DFT results

compound	symmetry	functional	net magnetic moment μ [μ_B/atom]
Ge2NiO6Zn	P21/c, no. 14	r2SCAN+U	0.00
Cs3F9LaNa2	P-3m1, no. 164	r2SCAN	0.07
FrGdGeS4	P212121, no. 19	r2SCAN+rVV10	0.00
Co8Hf2NbSc	R3m, no. 160	r2SCAN	0.71
Au5Pd2V	Pbam, no. 55	r2SCAN	0.00
Ir3Ni	Cmmm, no. 65	r2SCAN	0.54
CuFe2I6Br2	P-1	r2SCAN+U+rVV10	0.00
K6TcP4	P63mc	r2SCAN+rVV10	0.09
Gd2HgPb3	Cmmm	r2SCAN	0.00
Sr3Fe2TiO9	P4/mmm	r2SCAN+U	0.53
Fe5Rh	Cmmm, no. 65	r2SCAN	2.48
CoNTi3	Cmcm, no. 63	r2SCAN	0.00
CrMo2Ta3	Cmmm, no. 65	r2SCAN	0.00
Br2F6Ru	P-1, no. 2	r2SCAN+rVV10	0.00
InO5Sr2Zn	Cmc21, no. 36	r2SCAN	0.11
K2Se6TiU2	C2/m, no. 12	r2SCAN+rVV10	0.55
CoO	R-3m, no. 166	r2SCAN+U	0.00
AgCuF3	P4/mmm	r2SCAN+U	0.00
Ba5CaGa4	C2/m, no. 12	r2SCAN	0.00
BaIr2Ni	R-3m, no. 166	r2SCAN	0.00
Cl5MnNa2	Cmcm, no. 63	r2SCAN+U+rVV10	0.00
IrNiO6Sr	P312, no. 149	r2SCAN+U	0.00
C24H18CuN8O2	P-1, no. 2	r2SCAN+rVV10	0.00
F12Mn3NaRb2	P-1, no. 2	r2SCAN+U	0.67